Relaxed structures from a DFT study of these cases:
- H2 adsorbed on β-Si3N4(0001) with 6.0 OH and 6.0 NH per nm², carrying the product of O-H* + RuCp2 → O-Ru(C5H5)* + CpH
- the reaction Ru(C5H5)* + H2 → RuH(C5H5)* + H* (with that H on an atom that held the fragment) on β-Si3N4(0001) with 6.0 OH and 6.0 NH per nm², carrying the product of O-H* + RuCp2 → O-Ru(C5H5)* + CpH
- the reaction Ru(C5H5)* + H2 → RuH* + CpH on β-Si3N4(0001) with 6.0 OH and 6.0 NH per nm², carrying the product of O-H* + RuCp2 → O-Ru(C5H5)* + CpH

They can include metastable forms and reference structures, such as a clean host or a free molecule. Learned potentials proposed many of the starting structures, and made any amorphous part.

A slab (C5H42N60O9RuSi45), relaxed in r2SCAN+rVV10 with the first 60 atoms held:
162
Lattice="13.1581 0 0 -6.5791 11.3953 0 0 0 27.5" pbc="T T F"
H 10.907 0.976 6
H 6.859 1.361 6
H 1.971 1.461 6
H 4.328 4.775 6
H 0.28 5.159 6
H 8.55 5.26 6
H -2.251 8.573 6
H 6.859 8.958 6
H 1.971 9.058 6
H 4.546 1.866 6.36
H -0.657 2.727 6.36
H 9.269 3.005 6.359
H -2.033 5.664 6.36
H 5.922 6.525 6.36
H 2.689 6.803 6.359
H 4.546 9.463 6.36
H -0.657 10.323 6.36
H -3.89 10.602 6.359
N 8.772 0 7.197
Si 10.487 0.212 7.197
Si 7.731 1.379 7.197
Si 1.52 2.207 7.197
N -0.203 2.392 7.197
N 4.609 2.426 7.197
N 8.752 2.779 7.197
N 2.193 3.798 7.197
Si 3.908 4.011 7.197
Si 1.152 5.177 7.197
Si 8.099 6.006 7.197
N -1.97 6.225 7.197
N 6.376 6.191 7.197
N 2.173 6.577 7.197
N -4.386 7.597 7.197
Si -2.672 7.809 7.197
Si 7.731 8.975 7.197
Si 1.52 9.804 7.197
N -0.203 9.989 7.197
N 4.609 10.023 7.197
N -4.406 10.375 7.197
N 4.386 0 8.649
N 10.985 1.02 8.649
N 1.97 1.372 8.649
N 6.783 1.406 8.649
Si 5.059 1.591 8.649
Si -1.152 2.42 8.649
Si 9.251 3.586 8.649
N -2.193 3.799 8.649
N 4.406 4.818 8.649
N 0.203 5.205 8.649
N 8.549 5.171 8.649
Si -1.52 5.389 8.649
Si 5.427 6.218 8.649
Si 2.672 7.384 8.649
N 4.386 7.597 8.649
N -2.173 8.617 8.649
N 1.97 8.969 8.649
N 6.782 9.003 8.649
Si 5.059 9.188 8.649
Si -1.152 10.017 8.649
Si -3.908 11.183 8.649
N 8.772 0 10.124
Si 10.494 0.198 10.099
Si 7.74 1.391 10.098
Si 1.511 2.213 10.102
N -0.218 2.397 10.101
N 4.618 2.414 10.096
N 8.77 2.789 10.1
N 2.194 3.805 10.119
Si 3.914 3.999 10.096
Si 1.16 5.191 10.096
Si 8.085 6.006 10.099
N -1.966 6.207 10.099
N 6.358 6.189 10.099
N 2.183 6.593 10.1
N -4.383 7.592 10.118
Si -2.665 7.797 10.102
Si 7.738 8.98 10.096
Si 1.501 9.807 10.098
N -0.223 9.994 10.102
N 4.613 10.005 10.099
N -4.398 10.384 10.097
N 1.965 1.396 11.549
N 0.217 5.229 11.547
N 6.789 8.969 11.537
N 4.383 0.007 11.645
N 11.001 0.992 11.553
N 6.801 1.434 11.551
Si 5.076 1.586 11.557
Si -1.153 2.401 11.569
Si 9.25 3.601 11.563
N 4.416 4.794 11.55
N 8.519 5.167 11.55
Si -1.506 5.388 11.562
Si 5.414 6.206 11.561
Si 2.66 7.407 11.561
N -2.166 8.594 11.556
N 1.938 8.976 11.552
Si 5.08 9.175 11.557
Si -1.175 10.008 11.565
Si -3.924 11.204 11.561
N -2.186 3.795 11.668
N 4.379 7.593 11.662
N -4.449 10.326 12.913
Si 10.475 0.216 13.017
Si 7.731 1.36 13.018
Si 1.558 2.194 13.042
N -0.155 2.412 12.983
N 4.566 2.441 12.97
N 8.768 2.729 12.971
Si 3.888 4.018 13.01
Si 1.152 5.16 13.006
Si 8.113 6.011 13.017
N -2.022 6.246 12.966
N 6.404 6.211 12.977
N 2.176 6.537 12.97
Si -2.697 7.837 13.033
Si 7.73 8.956 13.008
Si 1.53 9.818 13.018
N -0.172 10.025 12.969
N 4.567 10.033 12.964
N 8.764 7.589 13.149
N 8.775 0.002 13.157
N 2.19 3.806 13.157
H 4.065 1.811 13.6
H 9.546 2.627 13.623
H -0.458 3.147 13.62
H -2.502 5.624 13.617
H 2.955 6.439 13.62
H 6.116 6.95 13.619
H 4.107 9.41 13.626
H -0.49 10.726 13.638
H -4.252 10.831 13.772
H 11.871 1.398 14.193
H 5.992 1.953 14.191
H 8.456 4.215 14.211
H 5.273 5.223 14.194
H -0.592 5.771 14.168
H 1.863 8.028 14.22
H 6.037 9.582 14.233
O 10.958 1.08 14.317
O 2.115 1.307 14.264
O 6.742 1.344 14.318
O 4.366 4.884 14.317
O 0.151 5.152 14.304
O 8.628 5.167 14.317
O 6.757 8.937 14.323
H -1.296 8.972 14.26
O 2.046 8.977 14.32
O -2.2 8.637 14.36
H -3.951 11.114 16.019
H 0.417 3.76 16.116
H 3.071 4.17 16.153
Ru 2.159 1.47 16.265
C 1.122 3.264 16.766
C 2.521 3.497 16.795
H -4.046 11.262 16.84
C 0.832 2.223 17.725
C 3.102 2.615 17.778
H -0.141 1.8 17.924
H 4.152 2.543 18.019
C 2.048 1.872 18.384
H 2.158 1.121 19.15

A slab (C5H40N60O9RuSi45), relaxed in r2SCAN+rVV10 with the first 60 atoms held:
160
Lattice="13.1581 0 0 -6.5791 11.3953 0 0 0 27.5" pbc="T T F"
H 10.907 0.976 6
H 6.859 1.361 6
H 1.971 1.461 6
H 4.328 4.775 6
H 0.28 5.159 6
H 8.55 5.26 6
H -2.251 8.573 6
H 6.859 8.958 6
H 1.971 9.058 6
H 4.546 1.866 6.36
H -0.657 2.727 6.36
H 9.269 3.005 6.359
H -2.033 5.664 6.36
H 5.922 6.525 6.36
H 2.689 6.803 6.359
H 4.546 9.463 6.36
H -0.657 10.323 6.36
H -3.89 10.602 6.359
N 8.772 0 7.197
Si 10.487 0.212 7.197
Si 7.731 1.379 7.197
Si 1.52 2.207 7.197
N -0.203 2.392 7.197
N 4.609 2.426 7.197
N 8.752 2.779 7.197
N 2.193 3.798 7.197
Si 3.908 4.011 7.197
Si 1.152 5.177 7.197
Si 8.099 6.006 7.197
N -1.97 6.225 7.197
N 6.376 6.191 7.197
N 2.173 6.577 7.197
N -4.386 7.597 7.197
Si -2.672 7.809 7.197
Si 7.731 8.975 7.197
Si 1.52 9.804 7.197
N -0.203 9.989 7.197
N 4.609 10.023 7.197
N -4.406 10.375 7.197
N 4.386 0 8.649
N 10.985 1.02 8.649
N 1.97 1.372 8.649
N 6.783 1.406 8.649
Si 5.059 1.591 8.649
Si -1.152 2.42 8.649
Si 9.251 3.586 8.649
N -2.193 3.799 8.649
N 4.406 4.818 8.649
N 0.203 5.205 8.649
N 8.549 5.171 8.649
Si -1.52 5.389 8.649
Si 5.427 6.218 8.649
Si 2.672 7.384 8.649
N 4.386 7.597 8.649
N -2.173 8.617 8.649
N 1.97 8.969 8.649
N 6.782 9.003 8.649
Si 5.059 9.188 8.649
Si -1.152 10.017 8.649
Si -3.908 11.183 8.649
N 8.772 0 10.123
Si 10.494 0.198 10.098
Si 7.74 1.39 10.098
Si 1.509 2.212 10.101
N -0.219 2.395 10.1
N 4.616 2.412 10.098
N 8.767 2.79 10.099
N 2.193 3.803 10.114
Si 3.913 3.999 10.097
Si 1.16 5.191 10.097
Si 8.084 6.007 10.099
N -1.968 6.206 10.097
N 6.358 6.193 10.099
N 2.185 6.592 10.1
N -4.384 7.595 10.12
Si -2.665 7.795 10.099
Si 7.74 8.984 10.098
Si 1.502 9.806 10.098
N -0.223 9.995 10.1
N 4.614 10.005 10.1
N -4.397 10.389 10.099
N 4.417 4.793 11.549
N 0.217 5.232 11.546
N 6.795 8.992 11.544
N 10.995 0.993 11.551
N 1.959 1.39 11.552
N 6.8 1.43 11.551
Si 5.075 1.587 11.559
Si -1.16 2.402 11.565
Si 9.248 3.603 11.561
N 8.518 5.169 11.55
Si -1.504 5.386 11.561
Si 5.414 6.204 11.562
Si 2.663 7.405 11.564
N -2.16 8.588 11.551
N 1.938 8.974 11.552
Si 5.081 9.179 11.561
Si -1.174 10.005 11.561
Si -3.922 11.203 11.566
N 4.383 0.004 11.656
N -2.19 3.795 11.661
N 4.382 7.595 11.663
N -4.429 10.318 12.925
Si 10.473 0.217 13.017
Si 7.734 1.362 13.014
Si 1.541 2.211 13.026
N -0.165 2.417 12.975
N 4.57 2.446 12.969
N 8.767 2.731 12.97
Si 3.886 4.022 13.013
Si 1.149 5.162 13.011
Si 8.113 6.01 13.019
N -2.023 6.24 12.962
N 6.408 6.214 12.973
N 2.174 6.54 12.973
Si -2.695 7.825 13.021
Si 7.732 8.954 13.013
Si 1.532 9.816 13.017
N -0.173 10.024 12.969
N 4.568 10.038 12.965
N 2.19 3.808 13.126
N 8.772 0.001 13.154
N 8.768 7.588 13.157
H 4.122 1.819 13.64
H 9.543 2.631 13.624
H -0.468 3.138 13.629
H -2.488 5.617 13.622
H 2.948 6.438 13.629
H 6.109 6.939 13.626
H 4.121 9.414 13.637
H -0.482 10.752 13.611
H -3.94 10.564 13.782
H 11.857 1.393 14.226
H 6.004 1.965 14.198
H 8.453 4.217 14.222
H 5.264 5.208 14.222
H -0.569 5.757 14.223
H 1.864 8.03 14.23
H -1.281 8.986 14.196
O 10.94 1.084 14.32
O 6.745 1.344 14.318
O 2.027 1.406 14.341
O 4.352 4.884 14.32
O 0.164 5.126 14.314
O 8.627 5.168 14.321
O -2.181 8.643 14.335
O 6.762 8.916 14.329
O 2.041 8.981 14.325
H 6.062 9.586 14.276
H -1.115 11.178 15.854
Ru 2.799 0.794 15.974
H -3.124 9.458 16.416
C -1.934 11.347 16.536
C -2.99 10.435 16.854
H 5.027 2.054 17.218
C 4.423 1.161 17.27
C -3.856 11.08 17.788
C 3.235 0.991 18.044
H -4.778 10.675 18.176
H 2.77 1.743 18.662

A slab (H36N60O9RuSi45), relaxed in r2SCAN+rVV10 with the first 60 atoms held:
151
Lattice="13.1581 0 0 -6.5791 11.3953 0 0 0 27.5" pbc="T T F"
H 10.907 0.976 6
H 6.859 1.361 6
H 1.971 1.461 6
H 4.328 4.775 6
H 0.28 5.159 6
H 8.55 5.26 6
H -2.251 8.573 6
H 6.859 8.958 6
H 1.971 9.058 6
H 4.546 1.866 6.36
H -0.657 2.727 6.36
H 9.269 3.005 6.359
H -2.033 5.664 6.36
H 5.922 6.525 6.36
H 2.689 6.803 6.359
H 4.546 9.463 6.36
H -0.657 10.323 6.36
H -3.89 10.602 6.359
N 8.772 0 7.197
Si 10.487 0.212 7.197
Si 7.731 1.379 7.197
Si 1.52 2.207 7.197
N -0.203 2.392 7.197
N 4.609 2.426 7.197
N 8.752 2.779 7.197
N 2.193 3.798 7.197
Si 3.908 4.011 7.197
Si 1.152 5.177 7.197
Si 8.099 6.006 7.197
N -1.97 6.225 7.197
N 6.376 6.191 7.197
N 2.173 6.577 7.197
N -4.386 7.597 7.197
Si -2.672 7.809 7.197
Si 7.731 8.975 7.197
Si 1.52 9.804 7.197
N -0.203 9.989 7.197
N 4.609 10.023 7.197
N -4.406 10.375 7.197
N 4.386 0 8.649
N 10.985 1.02 8.649
N 1.97 1.372 8.649
N 6.783 1.406 8.649
Si 5.059 1.591 8.649
Si -1.152 2.42 8.649
Si 9.251 3.586 8.649
N -2.193 3.799 8.649
N 4.406 4.818 8.649
N 0.203 5.205 8.649
N 8.549 5.171 8.649
Si -1.52 5.389 8.649
Si 5.427 6.218 8.649
Si 2.672 7.384 8.649
N 4.386 7.597 8.649
N -2.173 8.617 8.649
N 1.97 8.969 8.649
N 6.782 9.003 8.649
Si 5.059 9.188 8.649
Si -1.152 10.017 8.649
Si -3.908 11.183 8.649
N 8.773 0 10.122
Si 10.494 0.198 10.099
Si 7.742 1.393 10.098
Si 1.501 2.212 10.1
N -0.224 2.397 10.1
N 4.618 2.411 10.098
N 8.767 2.793 10.102
N 2.192 3.799 10.113
Si 3.912 3.996 10.097
Si 1.159 5.187 10.097
Si 8.083 6.007 10.101
N -1.969 6.208 10.099
N 6.357 6.194 10.101
N 2.184 6.588 10.098
N 8.767 7.599 10.128
Si -2.67 7.796 10.099
Si 7.737 8.993 10.11
Si 1.507 9.804 10.097
N -0.218 9.986 10.096
N 4.61 10.001 10.098
N -4.388 10.388 10.096
N 1.934 1.378 11.545
N 0.216 5.224 11.547
N 1.94 8.969 11.549
Si -3.89 11.24 11.528
N 4.406 0.006 11.626
N 11.006 0.98 11.556
N 6.808 1.437 11.552
Si 5.089 1.595 11.563
Si -1.16 2.4 11.568
Si 9.244 3.607 11.568
N 4.415 4.782 11.552
N 8.523 5.18 11.555
Si -1.504 5.382 11.561
Si 5.411 6.19 11.564
Si 2.66 7.395 11.563
N -2.174 8.594 11.554
N 6.797 9.045 11.571
Si 5.071 9.172 11.555
Si -1.163 9.999 11.555
N 10.966 3.793 11.663
N 4.383 7.585 11.657
N -4.281 10.305 12.943
Si 10.472 0.208 13.021
Si 7.735 1.359 13.021
N -0.169 2.401 12.979
N 4.559 2.426 12.977
N 8.763 2.731 12.973
Si 3.882 4.004 13.018
Si 1.152 5.142 13.013
Si 8.112 6.023 13.025
N -2.031 6.235 12.961
N 6.41 6.208 12.967
N 2.175 6.524 12.969
Si -2.697 7.813 13.023
Si 1.526 9.814 13.012
N -0.173 10.021 12.965
N 4.527 9.998 12.974
Si 1.551 2.18 13.065
N 2.189 3.787 13.129
Si 7.716 8.981 13.06
N 2.195 11.39 13.146
N 8.756 7.612 13.178
H -3.435 10.161 13.497
H 4.057 1.802 13.616
H 9.53 2.648 13.64
H -0.461 3.128 13.634
H -2.477 5.613 13.635
H 2.947 6.425 13.629
H 3.955 9.388 13.562
H -0.481 10.729 13.631
H 6.078 6.879 13.657
H 5.768 9.335 14.049
H 11.847 1.442 14.18
H 6.003 1.925 14.245
H 1.866 8.026 14.235
H -1.293 8.972 14.247
O 10.957 1.067 14.32
O 2.037 1.316 14.312
O 6.752 1.311 14.32
H 8.438 4.241 14.26
O 4.333 4.879 14.322
O 0.167 5.103 14.314
H 5.262 5.147 14.289
O 8.634 5.189 14.326
H -0.547 5.755 14.263
O -2.212 8.67 14.321
O 6.61 8.901 14.333
O 2.055 8.976 14.311
Ru -5.527 10.954 14.446
H -4.557 10.237 15.416

A slab (C5H40N60O9RuSi45), relaxed in r2SCAN+rVV10 with the first 60 atoms held:
160
Lattice="13.1581 0 0 -6.5791 11.3953 0 0 0 27.5" pbc="T T F"
H 10.907 0.976 6
H 6.859 1.361 6
H 1.971 1.461 6
H 4.328 4.775 6
H 0.28 5.159 6
H 8.55 5.26 6
H -2.251 8.573 6
H 6.859 8.958 6
H 1.971 9.058 6
H 4.546 1.866 6.36
H -0.657 2.727 6.36
H 9.268 3.005 6.359
H -2.033 5.664 6.36
H 5.922 6.525 6.36
H 2.69 6.803 6.359
H 4.546 9.463 6.36
H -0.657 10.323 6.36
H -3.89 10.602 6.359
N 8.772 0 7.197
Si 10.487 0.212 7.197
Si 7.731 1.378 7.197
Si 1.52 2.207 7.197
N -0.203 2.392 7.197
N 4.609 2.426 7.197
N 8.752 2.779 7.197
N 2.193 3.798 7.197
Si 3.908 4.011 7.197
Si 1.152 5.177 7.197
Si 8.099 6.006 7.197
N -1.97 6.225 7.197
N 6.376 6.19 7.197
N 2.173 6.577 7.197
N -4.386 7.597 7.197
Si -2.672 7.809 7.197
Si 7.731 8.975 7.197
Si 1.52 9.804 7.197
N -0.203 9.989 7.197
N 4.609 10.023 7.197
N -4.406 10.375 7.197
N 4.386 0 8.649
N 10.985 1.02 8.649
N 1.97 1.372 8.649
N 6.782 1.406 8.649
Si 5.059 1.591 8.649
Si -1.152 2.42 8.649
Si 9.251 3.586 8.649
N -2.193 3.798 8.649
N 4.406 4.818 8.649
N 0.203 5.205 8.649
N 8.549 5.171 8.649
Si -1.52 5.39 8.649
Si 5.427 6.218 8.649
Si 2.672 7.384 8.649
N 4.386 7.597 8.649
N -2.173 8.617 8.649
N 1.97 8.969 8.649
N 6.782 9.003 8.649
Si 5.059 9.188 8.649
Si -1.152 10.017 8.649
Si -3.908 11.183 8.649
N 8.772 0 10.125
Si 10.493 0.198 10.099
Si 7.739 1.391 10.098
Si 1.51 2.213 10.1
N -0.218 2.396 10.098
N 4.616 2.412 10.099
N 8.768 2.789 10.099
N 2.193 3.804 10.116
Si 3.914 3.998 10.098
Si 1.16 5.191 10.097
Si 8.084 6.007 10.099
N -1.967 6.206 10.099
N 6.358 6.191 10.1
N 2.184 6.592 10.101
N -4.384 7.594 10.119
Si -2.664 7.797 10.101
Si 7.739 8.982 10.097
Si 1.501 9.806 10.099
N -0.223 9.995 10.102
N 4.613 10.005 10.1
N -4.397 10.387 10.099
N 1.965 1.392 11.548
N 0.217 5.232 11.548
N 6.794 8.986 11.541
N 10.997 0.994 11.551
N 6.8 1.432 11.552
Si 5.076 1.586 11.561
Si -1.158 2.403 11.562
Si 9.248 3.603 11.561
N 4.417 4.793 11.55
N 8.52 5.169 11.55
Si -1.505 5.389 11.563
Si 5.415 6.203 11.563
Si 2.662 7.405 11.563
N -2.162 8.59 11.554
N 1.941 8.975 11.552
Si 5.081 9.177 11.559
Si -1.172 10.005 11.567
Si -3.922 11.202 11.563
N 4.383 0.004 11.657
N -2.189 3.796 11.665
N 4.382 7.593 11.664
N -4.441 10.324 12.922
Si 10.476 0.217 13.017
Si 7.733 1.359 13.017
Si 1.548 2.203 13.026
N -0.158 2.412 12.965
N 4.566 2.444 12.972
N 8.767 2.73 12.969
Si 3.886 4.021 13.014
Si 1.15 5.16 13.01
Si 8.114 6.01 13.018
N -2.02 6.245 12.968
N 6.407 6.21 12.975
N 2.176 6.537 12.973
Si -2.696 7.833 13.029
Si 7.73 8.954 13.011
Si 1.534 9.818 13.018
N -0.167 10.024 12.969
N 4.57 10.036 12.965
N 2.189 3.806 13.135
N 8.777 0.002 13.157
N 8.766 7.588 13.151
H 4.094 1.817 13.624
H 9.543 2.633 13.623
H -0.462 3.129 13.623
H -2.498 5.624 13.62
H 2.955 6.433 13.623
H 6.111 6.938 13.627
H 4.111 9.413 13.629
H -0.484 10.725 13.639
H -4.012 10.629 13.787
H 11.887 1.359 14.23
H 6.012 1.965 14.213
H 8.45 4.217 14.218
H 5.259 5.208 14.23
H -0.579 5.765 14.194
H 1.874 8.027 14.218
H 6.043 9.579 14.244
O 10.96 1.074 14.325
O 6.749 1.34 14.32
O 2.071 1.366 14.316
O 4.346 4.886 14.323
O 0.16 5.139 14.315
O 8.633 5.166 14.318
O -2.209 8.652 14.349
O 6.754 8.922 14.324
H -1.3 8.974 14.259
O 2.052 8.978 14.32
H -1.004 3.134 15.929
Ru 1.391 1.611 16.114
C -0.286 2.736 16.631
H 1.262 4.354 16.736
H 12.037 0.716 17.128
C 0.908 3.395 17.08
C -0.36 1.464 17.291
C 1.551 2.528 18.023
C 0.765 1.349 18.158
H 2.5 2.713 18.503
H 1.021 0.483 18.749
